- GaNbO4 (I-4): r²SCAN+rVV10 calculated direct band gap 5.50 eV
- MnSnO(PO4) (P-1): r²SCAN+U calculated direct band gap 1.57 eV, calculated band gap including spin-orbit coupling 1.49 eV
- Rb2UCl5F (Cm): hybrid DFT (HSE06) calculated direct band gap 3.42 eV
- BiCdFeO4 (Cmcm): hybrid DFT (HSE06) calculated direct band gap 2.92 eV, calculated band gap including spin-orbit coupling 2.61 eV
- FrAlPo2 (C2/c): hybrid DFT (HSE06) calculated direct band gap 2.22 eV, calculated band gap including spin-orbit coupling 1.64 eV, calculated minimum direct band gap with spin-orbit coupling 1.64 eV
- Na2CaHfH8 (I-4): DFT (r2SCAN) calculated direct band gap 3.38 eV, calculated band gap including spin-orbit coupling 2.79 eV
- RbScBr3 (P63/mmc): hybrid DFT (HSE06) calculated direct band gap 1.74 eV
- C5H18B9N (P-1): hybrid DFT (HSE06) calculated direct band gap 3.69 eV, calculated band gap including spin-orbit coupling 3.69 eV
- HgBe2Br6 (C2/c): r²SCAN+rVV10 calculated direct band gap 2.64 eV, calculated band gap including spin-orbit coupling 2.52 eV
- K2CePuO6 (Fm-3m): DFT (r2SCAN) calculated direct band gap 0.73 eV, calculated band gap including spin-orbit coupling 0.59 eV
- RbCeIn2Br6 (R3): hybrid DFT (HSE06) calculated direct band gap 3.85 eV
- Sr2ZrTcO6 (P4/mmm): hybrid DFT (HSE06) calculated direct band gap 3.08 eV